| Formula | Case | Functional | Remark | Zinc-67 quadrupolar coupling C_Q [MHz] |
|---|---|---|---|---|
| amorphous InGaZnO4 of low density (4.75 g/cm³) | Zn atom (bonded to 4 O; 3.50 Å from the defect) at interstitial H (charge -1; as a hydroxyl; nearest metals Zn at 2.6 Å, Zn at 2.6 Å, In at 2.7 Å, Ga at 2.8 Å and Ga at 3.1 Å) | LAK on r²SCAN geometries | such values missed their lab check; a learned potential made the glass; metals trap two of the electrons, and in HSE06 such forms are almost never as stable as charge +1 | 25.8 |